Computed values

ordered In0.5Ga0.5P0.25As0.75 [No. 115], neutral In vacancy (V_In), simulation box of 32 atoms by DFT (r2SCAN) -> average displacement of first-nearest-neighbor atoms away from the defect site -0.246 Å, maximum host-atom displacement 0.288 Å